* monoclinic CsAlTe3 (P21/c): G0W0@r²SCAN (with r²SCAN's spin-orbit coupling added) theoretical least direct gap by G0W0 with spin-orbit coupling 2.72 eV, theoretical excess of the least direct gap over the band gap by G0W0 with spin-orbit coupling 0.12 eV
* orthorhombic HgBe2Se3 (Fdd2): G0W0@r²SCAN (with r²SCAN's spin-orbit coupling added) theoretical least direct gap by G0W0 with spin-orbit coupling 2.79 eV, theoretical excess of the least direct gap over the band gap by G0W0 with spin-orbit coupling 0.00 eV
* orthorhombic Ag2ZnF4 (Pbam): G0W0@r²SCAN (with r²SCAN's spin-orbit coupling added) theoretical least direct gap by G0W0 with spin-orbit coupling 3.44 eV, theoretical excess of the least direct gap over the band gap by G0W0 with spin-orbit coupling 0.23 eV
* orthorhombic In3VO7 (Cmcm): G0W0@r²SCAN (with r²SCAN's spin-orbit coupling added) theoretical least direct gap by G0W0 with spin-orbit coupling 2.94 eV, theoretical excess of the least direct gap over the band gap by G0W0 with spin-orbit coupling 0.20 eV